Computed values

Y4InAlSi4 in P4/m, no. 83, (120)-oriented surface by r2SCAN -> work function 4.00 eV
Fe2Pd in Fd-3m, no. 227, (211)-oriented surface by r2SCAN -> work function 4.27 eV
ErHg in Pm-3m, no. 221, (111)-oriented surface by r2SCAN -> work function 3.52 eV
Pd2InSb in P4/mmm, no. 123, (201)-oriented surface by PBEsol -> work function 4.46 eV
ZrTeS in C2/m, no. 12, (100)-oriented surface by r²SCAN+rVV10 -> work function 5.14 eV
ScSi in I41/amd, no. 141, (110)-oriented surface by r2SCAN -> work function 4.02 eV
PrIr2Si2 in I4/mmm, no. 139, (103)-oriented surface by r2SCAN -> work function 4.02 eV
AuCu3-type YbSn3, (110)-oriented surface by r2SCAN -> work function 3.61 eV